formula, space group, system, method, remark, a_iso(¹¹⁹Sn) [MHz], A_dip(¹¹⁹Sn) (A∥ = A_iso + 2A_dip) [MHz]
rutile SnO2, P42/mnm, "Pd on Sn's site, charge +1, spin 1/2, about C2v symmetry, nucleus: Sn with 6 O at 2.05 to 2.10 Å, 5.49 Å from the atom with the most spin, mean of 2 alike", PBEsol on HSE06 geometries, the isotropic part lacks core polarization, 40.4, 0.89